| Crystal | Symmetry | System | Method | Result | lab value |
|---|---|---|---|---|---|
| BaPtAl2 intermetallic | R-3m, #166 | - | AM05 | electronic DOS in a window of about ±0.2 eV centered on the Fermi energy 0.745 states/eV per atom; average band velocity magnitude at EF 4.408 10⁵ m/s | - |
| LaPdNiP2 (lanthanum palladium nickel phosphide) | I-4m2, #119 | - | WC | electronic DOS in a window of about ±0.2 eV centered on the Fermi energy 0.351 states/eV per atom | - |
| Ti3Ir2NiAl3 intermetallic | P-62m, #189 | under biaxial strain of +4.5% in the (0001) plane | WC | electronic DOS in a window of about ±0.2 eV centered on the Fermi energy 0.617 states/eV per atom | - |
| bct indium metal | - | - | PBEsol | electronic DOS in a window of about ±0.2 eV centered on the Fermi energy 0.452 states/eV per atom; average band velocity magnitude at EF 15.01 10⁵ m/s; elastic stiffness constant C11 42.65 GPa; elastic stiffness constant C12 47.91 GPa; elastic stiffness constant C13 43.35 GPa; elastic stiffness constant C33 44.35 GPa | C11 45 GPa, C12 40.06 GPa (tetragonal, single crystal, 300 K, adiabatic), C13 40.5 GPa (single crystal, 293 K), C33 44.4 GPa (single crystal, 293 K) |